compound & case & theory & remark & result \\
\hline
(101) α-cristobalite SiO2 bearing 4.9 Si-H bonds per nm² & etch step (*O)3SiH + HF(g) + H2O(g) → (*O)2SiHF + *OH + H2O(g) (HF breaking the Si-O back bond, with H2O as the proton's relay), in-plane cell area of 1.63 nm² & transition-state theory on HSE06-D3(BJ)//r2SCAN+rVV10 & r2SCAN+rVV10 missed its lab check on barriers & log10 of the rate constant in s⁻¹ for reaction from the adsorbed state at 25 °C -4.4; log10 of the rate constant in s⁻¹ for reaction from the adsorbed state at 250 °C 1.9; log10 of the rate constant in s⁻¹ for reaction from the adsorbed state at 600 °C 5.2 \\
(0001)-oriented beta-Si3N4 with surface concentrations of 6.0 NH2/nm2 and 6.0 NH/nm2 & reaction N-H* + AlH3(NMe3) → N-AlH2(NMe3)* + H2 (first ligand exchange), simulation cell of area 1.50 nm² & transition-state theory on r2SCAN+rVV10 & this method missed its lab check on barriers & log10 of the rate constant (s⁻¹) for reaction from the adsorbed state at 100 °C -0.5; log10 of the rate constant (s⁻¹) for reaction from the adsorbed state at 200 °C 2.3; log10 of the rate constant (s⁻¹) for reaction from the adsorbed state at 300 °C 4.1; log10 of the rate constant (s⁻¹) for reaction from the adsorbed state at 400 °C 5.4 \\
adsorbate-free anatase TiO2(101) & reaction SiH(NMe2)3 → SiH(NMe2)2* + NMe2* (dissociative adsorption), simulation cell of area 1.16 nm² & transition-state theory on HSE06-D3(BJ)//r2SCAN+rVV10 & r2SCAN+rVV10 missed its lab check on barriers & log10 of the rate constant (s⁻¹) for reaction from the adsorbed state at 100 °C 2.6; log10 of the rate constant (s⁻¹) for reaction from the adsorbed state at 200 °C 4.7; log10 of the rate constant (s⁻¹) for reaction from the adsorbed state at 300 °C 6.0; log10 of the rate constant (s⁻¹) for reaction from the adsorbed state at 400 °C 7.0 \\
clean Ge(001)-2×1 & reaction H2Se(g) → SeH* + H* (dissociative adsorption) at the two atoms of one dimer (bare Ge and bare Ge), 2.56 nm² cell & transition-state theory on rev-vdW-DF2//r2SCAN+rVV10 & r2SCAN+rVV10 missed its lab check on barriers & log10 of the rate constant in s⁻¹ from the adsorbed state at 300 °C 10.7; log10 of the rate constant in s⁻¹ from the adsorbed state at 400 °C 10.9; log10 of the rate constant in s⁻¹ from the adsorbed state at 500 °C 11.1 \\
Si(001)-(2×1), bare except at the reaction site & reaction SiHCl2* → SiHCl* + Cl* (decomposition of an adsorbed fragment; the group's Cl moves to a surface Si atom that is three or more bonds from its site, and its Si atom bonds to a surface Si atom that is two bonds from its site) at the two atoms of one dimer (Si-SiHCl2 and Si-H), surface supercell of 2.36 nm² & transition-state theory on RPBE//r2SCAN+rVV10 & r2SCAN+rVV10 missed its lab check on barriers; a state with two lone dangling bonds may have a lower, spin-polarized form; the reference surface relaxed to a lower form & log₁₀ of the first-order rate constant for barrier crossing at 400 °C, in s⁻¹ 7.1; log₁₀ of the first-order rate constant for barrier crossing at 600 °C, in s⁻¹ 8.3; log₁₀ of the first-order rate constant for barrier crossing at 800 °C, in s⁻¹ 9.1; log₁₀ of the first-order rate constant for barrier crossing at 1000 °C, in s⁻¹ 9.6 \\
otherwise clean pseudomorphic Si0.5Ge0.5(001)-2×1 on Si (−2.0% in-plane strain) & reaction SiH2Cl* → SiH2* + Cl* (decomposition of an adsorbed fragment; the group's Cl moves to a surface Si atom that is three or more bonds from its site, and its Si atom bonds to a surface Si atom that is two bonds from its site) at the two atoms of one dimer (Si-SiH2Cl and Si-Cl), surface supercell of 2.36 nm² & transition-state theory on HSE06-D3(BJ)//r2SCAN+rVV10 & r2SCAN+rVV10 missed its lab check on barriers; a state with two lone dangling bonds may have a lower, spin-polarized form; one random arrangement of the alloy; the reference surface relaxed to a lower form & log₁₀ of the first-order rate constant for barrier crossing at 400 °C, in s⁻¹ 7.5; log₁₀ of the first-order rate constant for barrier crossing at 600 °C, in s⁻¹ 8.5; log₁₀ of the first-order rate constant for barrier crossing at 800 °C, in s⁻¹ 9.2; log₁₀ of the first-order rate constant for barrier crossing at 1000 °C, in s⁻¹ 9.6 \\
hydroxylated β-Ga2O3(010), with 5.8 terminal OH and 5.8 bridging OH per nm² & reaction O-H* + GaMe2(OiPr) → O-GaMe(OiPr)* + CH4 (first ligand exchange), 1.37 nm² cell & transition-state theory on r2SCAN+rVV10 & this method missed its lab check on barriers; a higher saddle may lie on the way; other bonds change too & log10 of the rate constant in s⁻¹ from the adsorbed state at 100 °C -3.3; log10 of the rate constant in s⁻¹ from the adsorbed state at 200 °C 0.0; log10 of the rate constant in s⁻¹ from the adsorbed state at 300 °C 2.2; log10 of the rate constant in s⁻¹ from the adsorbed state at 400 °C 3.7 \\
monoclinic HfO2(-111) hydroxylated to 2.3 terminal OH/nm² and 2.3 bridging OH/nm² & reaction O-H* + BCl3 → O-BCl2* + HCl (first ligand exchange), simulation cell of area 1.31 nm² & transition-state theory on r2SCAN+rVV10 & this method missed its lab check on barriers; a higher saddle may lie on the way; other bonds change too; the products lie above the transition state; the saddle may be that of another motion & log10 of the rate constant (s⁻¹) for reaction from the adsorbed state at 100 °C 4.2; log10 of the rate constant (s⁻¹) for reaction from the adsorbed state at 200 °C 6.4; log10 of the rate constant (s⁻¹) for reaction from the adsorbed state at 300 °C 7.8; log10 of the rate constant (s⁻¹) for reaction from the adsorbed state at 400 °C 8.8 \\
clean AlN(10-10) surface & reaction GaCl3(g) → GaCl2* + Cl* (dissociative adsorption; GaCl2 goes to the N atom and Cl to the Al atom) at two top atoms that face each other across a trough (bare Al and bare N), surface supercell of 1.23 nm² & transition-state theory on HSE06-D3(BJ)//r2SCAN+rVV10 & r2SCAN+rVV10 missed its lab check on barriers; other bonds change too & log10 of the rate constant in s⁻¹ from the adsorbed state at 1100 °C 11.9; log10 of the rate constant in s⁻¹ from the adsorbed state at 1350 °C 12.0; log10 of the rate constant in s⁻¹ from the adsorbed state at 1600 °C 12.1 \\